Calculated properties

1. reaction NbHCp2* → NbH(Cp)* + (Cp)* on Si-terminated NbSi2(10-12): rev-vdW-DF2 (remark: this method puts whole depositions too far uphill) reaction energy relative to isolated adsorbed species, without coadsorbate interactions -1.08 eV
2. gas-phase reaction Sc(OtBu)3 → Sc(OH)(OtBu)2 + Me2C=CH2: transition-state theory on ωB97M-V//PBE0-D3(BJ) (remark: not checked against measurements) log10 k∞ (s⁻¹) at 200 °C -17.3, log10 k∞ (s⁻¹) at 300 °C -12.1, log10 k∞ (s⁻¹) at 400 °C -8.4
3. trigonal tantalum heminitride [P3̄m1], randomly distributed substitutional Mo on Ta sites, 12.1 defects per 100 lattice sites, i.e. 18% of the Ta sublattice, static lattice, directionally averaged: r2SCAN + Kubo-Greenwood on PBEsol geometries (remark: not checked against measurements; a cell changed shape, which a film might not allow) ρ0 45.6 micro-ohm cm, residual resistivity per unit defect concentration 3.8 μΩ cm per % of sites
4. wurtzite gallium mononitride, Mn(Ga) center, total magnetic moment 4 μB for q = 0 and 5 μB for q = -1: HSE06 + one-dimensional multiphonon theory (remark: from an extrapolated curve; other routes probably dominate; such values missed their lab check badly, and real capture can be far faster) σp(T = 300 K) for direct multiphonon capture of a hole at a defect of charge -1 5.1e-19 cm², σp(T = 150 K) for direct multiphonon capture of a hole at a defect of charge -1 4.7e-19 cm², σp(T = 450 K) for direct multiphonon capture of a hole at a defect of charge -1 9.4e-19 cm², hole capture coefficient Cp at room temperature by direct multiphonon capture, initial charge state -1 5.1e-12 cm³/s, activation energy of the hole capture cross section near 300 K for charge state -1 0.03 eV
5. methylated a-SiO₂ (SiOCH model) with 2.8 Si-CH₃ and 1.4 OH per nm², aniline adsorbed, 1.45 nm² supercell, gas pressure 10 Pa: transition-state theory on HSE06-D3(BJ)//r2SCAN+rVV10 (remark: not checked against measurements; one patch of a glass that a learned potential made; the slab may have a lower form) log10 of the equilibrium fractional coverage by the intact molecule at 250 °C, ignoring reactions -4.1
6. isolated Ru adatom on Mg(0001): r2SCAN+rVV10 (remark: this method missed its lab check on metal adatoms; the adatom is metastable, as it's lower once it enters or rearranges the surface; functionals disagree on its spin) ΔE_ads from the free atom (negative = exothermic) -3.277 eV
7. cubic Mo₃Al [Pm3̄n], freestanding [100]-oriented nanowire, 0.79 nm in diameter,, 16-atom Al₄Mo₁₂ repeat unit: RPBE on rescaled r2SCAN geometries (remark: not checked against measurements) energy per atom relative to the bulk crystal at 0 K 1.340 eV/atom, (E − E_bulk)/A at 0 K (A the nominal surface area) 2.75 J/m²
8. In-site-doped InP (F-43m) with 6.1×10²⁰ C atoms per cm³ (3.12% of that sublattice), ordered array of neutral impurities with 3m local symmetry, at the pure host's r2SCAN+rVV10 lattice parameters: r²SCAN (remark: not checked against measurements; another form is close in energy, and other methods may prefer it) mean stress-free linear lattice strain -0.569 %, solute lattice expansion coefficient (linear strain per solute number density) -9.28 Å^3, calculated change in Eg due only to the lattice strain from the dopants 0.100 eV
9. decomposition of adsorbed CF₃CO to adsorbed CF₃ and adsorbed CO on Rh(111) with 4.0 preadsorbed I atoms per nm², lateral cell area: 1.01 nm²: harmonic transition-state theory on rev-vdW-DF2 (remark: this method missed its lab check on clean surfaces' barriers) 200 °C forward rate constant, log10(k/s⁻¹) -1.3, 300 °C forward rate constant, log10(k/s⁻¹) 1.3, 400 °C forward rate constant, log10(k/s⁻¹) 3.1, log10 of the backward rate constant in site⁻¹ s⁻¹ at 300 °C and unit coverages -7.9
10. h-BN-like bulk Al₀.₆₇Sc₀.₃₃N (layers kept flat) with 2.08% cation-site Be and 2.08% anion-site O substitution, zero stress, one Al₃₁Sc₁₆BeN₄₇O special quasirandom structure (SQS): GGA-PBEsol (remark: not checked against measurements) relative energy with respect to the wurtzite phase 48.0 meV per formula unit
11. amorphous-phase InGaZnO₄, Zn atom (bonded to 4 O; 3.80 Å from the defect) at an O vacancy (charge +2; the missing O was bonded to 2 Ga and 1 Zn; nearest metals Ga at 2.3 Å, Zn at 2.4 Å, Ga at 2.4 Å, Ga at 3.1 Å and In at 3.5 Å): r²SCAN (remark: not checked against measurements; a learned potential made the glass; without the cell's charged background, about 0.2 eV higher per unit of positive charge; with the core hole its sign may differ) initial-state ΔBE(Zn 1s) vs. the Zn mean in the defect-free film 0.23 eV, initial-state Zn 1s core-level shift (CLS) from the same atom's binding energy in the pristine structure 0.05 eV
12. bare α-Al₂O₃ (0001) substrate, surface Al atom (bonded to 5 O; 1.5 Å below the adsorbate-free surface's top heavy atom) beside reacted SiHMe3 (split into C2H7Si (on Al and O) and CH3 (on Al)), surface concentration Γ = 0.73 nm⁻²: r2SCAN+rVV10 (remark: other products may be lower) smallest bonded Al–O distance 1.82 Å, largest bonded Al–O distance 1.88 Å